Task: estimate the PBEsol result for the band of the Si-N stretch of NH2 bonded to Si (2 modes per cell) at the reacting site after the step N-H* + Hf(NMe2)4 → N-Hf(NMe2)3* + HNMe2 on amorphous Si₃N₄ with 4.3 NH₂/nm² and 4.3 NH/nm² (1.2 nm² per periodic cell) (remark: not checked against measurements; one small patch, and a learned potential made the glass; the product may have lower forms; rough, from few k-points).
Answer: sum of the two in-plane components of the infrared intensity per cell 47 km/mol

Q: What does r2SCAN+rVV10 give for the band of the umbrella of CH3 bonded to N (mixed with the antisymmetric deformation of CH3 bonded to N; 2 modes per cell) at the reacting site before the step NMe2* → MeN=CH2* + H* (earlier: NMe2 is adsorbed alone) on bare Ru(0001) surface (1.0 nm² per periodic cell) (remark: not checked against measurements)?
A: The integrated IR absorption intensity per cell, polarised along the surface normal is 3.1 km/mol.

Task: estimate the r2SCAN+rVV10 result for the band of the Al-O stretch of O bonded to Al, Ga and Zn (mixed with the skeletal bend at Ga bonded to five O; one mode per cell) at the reacting site before the step O-AlMe(OiPr)* + H2O → O-Al(OH)(OiPr)* + CH4 (earlier: AlMe2(OiPr) monomer binds at O-H and loses Me as CH4) on OH-terminated amorphous InGaZnO₄ (6.9 OH nm⁻²) (1.2 nm² per periodic cell) (remark: not checked against measurements; one small patch, and a learned potential made the glass).
Answer: integrated IR absorption intensity per cell, polarised along the surface normal 81 km/mol

Q: What does PBEsol give for the band of the antisymmetric C-H stretch of CH2 bonded to C and N (the higher in wavenumber of 2 such; one mode per cell) at the reacting site before the step O-H* + (O)2Hf(NEtMe)2* → (O)3Hf(NEtMe)* + HNEtMe (earlier: Hf(NEtMe)4 binds at O-H and loses NEtMe as HNEtMe, then the grafted group loses NEtMe as HNEtMe to another O-H) on OH-terminated amorphous SiO₂ (4.1 OH nm⁻²) (1.5 nm² per periodic cell) (remark: not checked against measurements; one small patch, and a learned potential made the glass)?
A: The integrated IR absorption intensity per cell, polarised along the surface normal is 0.7 km/mol.

Q: What does PBEsol give for the band of the symmetric Hf-O stretch of O bonded to two Al and Hf (mixed with the skeletal bend at Al bonded to six O; symmetric Al-O stretch of O bonded to two Al and Hf; one mode per cell) at the reacting site after the step O-H* + (O)2HfCl2* → (O)3HfCl* + HCl (earlier: HfCl4 binds at O-H and loses Cl as HCl, then the grafted group loses Cl as HCl to another O-H) on hydroxylated α-Al₂O₃(0001) (15.3 bridging OH/nm²) (1.4 nm² per periodic cell) (remark: not checked against measurements; the product may have lower forms; rough, from few k-points)?
A: The sum of the two in-plane components of the infrared intensity per cell is 26 km/mol.

Task: estimate the r2SCAN+rVV10 result for the band of the Hf-Cl stretch of Cl bonded to Hf (mixed with the antisymmetric Hf-O stretch of OH bonded to two Hf; Hf-O stretch of OH bonded to two Hf; 2 modes per cell) at the reacting site before the step O-H* + O-HfCl3* → (O)2HfCl2* + HCl (earlier: HfCl4 binds at O-H and loses Cl as HCl) on OH-terminated amorphous HfO₂ (6.7 OH nm⁻²) (1.2 nm² per periodic cell) (remark: not checked against measurements; one small patch, and a learned potential made the glass; less sure, as it couples to atoms that were held).
Answer: integrated IR absorption intensity per cell, polarised along the surface normal 29 km/mol

Q: What does r2SCAN+rVV10 give for the band of the O-H stretch of weakly hydrogen-bonded OH bonded to Al and Mo (one mode per cell) at the reacting site after the step O-H* + MoO2Cl2 → O-MoO2Cl* + HCl on AlN(101̄0) surface with each top-layer Al capped by one OH and each top-layer N by one H (0.9 nm² per periodic cell) (remark: not checked against measurements; the product may have lower forms)?
A: The integrated IR absorption intensity per cell, polarised along the surface normal is 6.4 km/mol.

Q: What does PBEsol give for the band of the Si-Si stretch of SiH3 bonded to Si (mixed with the Ge-Si stretch of SiH2 bonded to Ge and Si; one mode per cell) at the reacting site after the step Si2H6(g) → Si2H5* + H* (at two bonded surface atoms (bare Si and bare Ge)) on otherwise H-covered Si(110) (1.3 nm² cell) (remark: not checked against measurements; the product may have lower forms; rough, from few k-points)?
A: The sum of the two in-plane components of the infrared intensity per cell is 3.8 km/mol.

Q: What does r2SCAN+rVV10 give for the band of the bend of OH bonded to three La (the highest in wavenumber of 3 such; one mode per cell) at the reacting site after the step O-H* + HfCl4 → O-HfCl3* + HCl on hydroxylated hexagonal La2O3(0001), with 10.0 OH per nm² (1.2 nm² cell) (remark: not checked against measurements; one of several forms of this termination; the product may have lower forms)?
A: The integrated IR absorption intensity per cell, polarised along the surface normal is 0.1 km/mol.

Q: What does rev-vdW-DF2 give for the band of the Ta-O stretch of OH bonded to Ta (the lower in wavenumber of 2 such; one mode per cell) on OH-terminated amorphous Ta₂O₅ (4.7 OH nm⁻²) (1.3 nm² per periodic cell) (remark: not checked against measurements; one small patch, and a learned potential made the glass; less sure, as it couples to atoms that were held)?
A: The integrated IR absorption intensity per cell, polarised along the surface normal is 24 km/mol.

Task: estimate the r2SCAN+rVV10 result for the band of the bend of SiH bonded to four Mo (the lower in wavenumber of 2 such; one mode per cell) at the reacting site before the step SiH2* → SiH* + H* (earlier: SiH4 dissociates at its bond to H, then the fragment gives H to the face) on bare Mo(110) surface (1.1 nm² per periodic cell) (remark: not checked against measurements).
Answer: integrated IR absorption intensity per cell, polarised along the surface normal 0.0 km/mol

Q: What does r2SCAN+rVV10 give for the band of the bend of CH bonded to two C and Ru (the 5th highest in wavenumber of 5 such; 3 modes per cell) at the reacting site after the step Ru(EtCp)2 → C14H17Ru* + H* (Ru(EtCp)2 dissociates at a C-H bond of an ethyl's CH3) on bare Ir(111) (1.0 nm² cell) (remark: not checked against measurements; the product may have lower forms)?
A: The integrated IR absorption intensity per cell, polarised along the surface normal is 12 km/mol.

Q: What does PBEsol give for the band of the bend of CH bonded to two C and Ru (mixed with the C-C stretch of CH bonded to two C and Ru; the 4th highest in wavenumber of 6 such; 2 modes per cell) at the reacting site after the step RuCp2 → Ru(C5H5)* + C5H5* on bare W(110) surface (1.1 nm² per periodic cell) (remark: not checked against measurements; the product may have lower forms)?
A: The integrated IR absorption intensity per cell, polarised along the surface normal is 0.1 km/mol.

Q: What does rev-vdW-DF2 give for the band of the symmetric Co-Mo stretch of Mo bonded to Cl, four Co and two O (mixed with the motion of the slab's own bonds; one mode per cell) at the reacting site after the step MoO2Cl2 → MoO2Cl* + Cl* on bare Co(0001) surface (0.8 nm² per periodic cell) (remark: not checked against measurements; the product may have lower forms; less sure, as it couples to atoms that were held)?
A: The integrated IR absorption intensity per cell, polarised along the surface normal is 0.1 km/mol.

Q: What does PBEsol give for the band of the bend of OH bonded to Hf and two Zr (mixed with the bend of OH bonded to two Zr; the higher in wavenumber of 2 such; one mode per cell) at the reacting site after the step O-H* + HfCl4 → O-HfCl3* + HCl on hydroxylated monoclinic ZrO₂(001) (bridging OH density 7.5 nm⁻²) (1.1 nm² per periodic cell) (remark: not checked against measurements; the product may have lower forms; rough, from few k-points)?
A: The sum of the two in-plane components of the infrared intensity per cell is 130 km/mol.